According to r²SCAN+U, NiRh2O4 (I4_1md) has a net magnetic moment of 0.00 μB per atom. At the DFT (PBEsol) level, ThCr2Si2-type SrCo2Si2 (I4/mmm) shows a net magnetic moment of 0.00 μB per atom. At the r²SCAN+rVV10 level, La3SnSi (Cmmm) shows a net magnetic moment of 0.00 μB per atom. According to r2SCAN meta-GGA, Ti8Sb (I4/mmm) has a bulk modulus of 117 GPa. According to HSE06 hybrid DFT, beta-BiFeO3 has a largest atomic moment of 4.00 μB, a magnetisation of 0.00 T and a lead of parallel spins over the best other order of -179 meV per magnetic atom. When BiFeO3 (perovskite, R3c) is measured, the ordered moment is 3.7 μB (for Fe, neutron diffraction). When BiFeO3 (rhombohedral, R3c) is measured, the saturation magnetisation is 0.00616 T (film, weak ferromagnetism, from M-H loop). According to r2SCAN meta-GGA, Sr16Nb8PO24N7 (P2/m) has a density of 5.14 g/cm³, an energy above competing phases of 62 meV/atom and a cohesive energy of 5.92 eV/atom. According to r2SCAN meta-GGA, Zr3ZnN (Cmcm) has a shear modulus of 85 GPa and a Young's modulus of 211 GPa. According to r²SCAN+rVV10, Na2GeO3 (Cmc2_1) has a net magnetic moment of 0.00 μB per atom.